Calculated properties

According to r2SCAN+rVV10, Sr2GeSe2S2 in P2_1/m has a specific heat c_v at 298 K of 0.347 J/g·K. According to DFT (r2SCAN), KFeS2 in C2/c has a specific heat c_v at 298 K of 0.574 J/g·K. According to DFT (r2SCAN), NaNpO5C in Pmn2_1 has a specific heat c_v at 298 K of 0.397 J/g·K. At the DFT (r2SCAN) level, Tl2KRbO2 in Cm shows a specific heat c_v at 298 K of 0.249 J/g·K. At the DFT (r2SCAN) level, rubidium fluoroborate in Pnma shows a specific heat c_v at 298 K of 0.631 J/g·K. At the r2SCAN+U level, VPdF6 in P-1 shows a specific heat c_v at 298 K of 0.609 J/g·K. At the DFT (r2SCAN) level, mercury hydroxyfluoride in P2_12_12_1 shows a specific heat c_v at 298 K of 0.289 J/g·K. At the r2SCAN+rVV10 level, TiZr3S8 in R-3m shows a specific heat c_v at 298 K of 0.466 J/g·K.